Computed values

SevenNet-l3i5 (machine-learned potential) predicts that monoclinic Ga<sub>4</sub>N<sub>3</sub>P (Pm) has a mean atomic volume of 13.5 Å3/atom.
r2SCAN gives Zn substituting for Hg in RhHg2 (P4/mmm) (1 in 16) a ΔE<sub>sub</sub> of -0.24 eV.
PBEsol gives a neutral F vacancy (site 3 of 3) in Pd2InF8 (C2/m) (33-atom cell, from the pure elements) a ΔE<sub>f</sub> of 2.75 eV.
PBEsol predicts that the point defect C<sub>i</sub><sup>×</sup> in rhombohedral NiRh<sub>3</sub>Ca<sub>2</sub> (R-3m) (24-atom supercell) has a density of electronic states g(E) within roughly 0.4 eV on either side of the Fermi level of 0.713 states/eV per atom.
r²SCAN+SOC gives orthorhombic Ru<sub>6</sub>Ti<sub>5</sub>Sb (Immm) a density of electronic states g(E) within roughly 0.4 eV on either side of the Fermi level of 0.573 states/eV per atom.
r2SCAN predicts that the point defect In<sub>Ga</sub> (site 2 of 3) in tetragonal Ga<sub>8</sub>RuZr<sub>2</sub> (P4/mmm) (1/32 substitution) has a unit-cell edge length a of 4.174 angstrom, a cell parameter along the c axis of 10.81 angstrom, an average distance from the dopant site to its 12 nearest neighbors of 2.983 angstrom and a ΔV/V (per-atom volumes) of 0.937 %.
HSE06 gives a slab model of the (001) surface of SnTiZr (~8 Å thick, indexed on the ordered crystal's axes) a net magnetization of 0.66 μB per atom.
PBEsol gives the point defect V<sub>Sb</sub><sup>×</sup> (site 3 of 10) in triclinic Al<sub>9</sub>InSb<sub>10</sub> (P1) (40-atom supercell) a calculated energy gap between occupied and unoccupied states of 0.000 eV.